compound, symmetry, system, theory, remark, result
orthorhombic ordered Zr0.5Ti2.5S4, "Cmmm, no. 65", -, DFT (r2SCAN), -, cell volume per atom 17.1 Å³/atom
spinel magnesium cobaltite, -, -, DSH, -, computed electronic band gap 5.85 eV
Fe3CoPdCu, P3m1, -, DFT-PBEsol, -, magnetic moment 1.62 μ_B/atom
rhombohedral Fe3Ni2, "R-3m, no. 166", -, MACE-MPA-0 (machine-learned potential), without LO-TO splitting, highest phonon wavenumber at q = 0 (without LO–TO splitting) 251 1/cm
Pt4CoAl5, P4/mmm, -, DFT-PBEsol, -, enthalpy of formation -0.86 eV/atom
CAl4F6O, R3m, -, mBEEF, doubtful: it includes the strain energy of another functional's geometry, enthalpy of formation -2.17 eV/atom
Pb4GeS5, I4, -1.6% biaxial strain in the (001) plane, hybrid DFT (HSE06), -, computed smallest valence-to-conduction band gap at the same k-point 1.003 eV; 50th-percentile optical transition energy 3.437 eV
Sr2LaO3F, P4/nmm, -, SevenNet-0+D3(BJ) (machine-learned potential), -, enthalpy of formation -3.11 eV/atom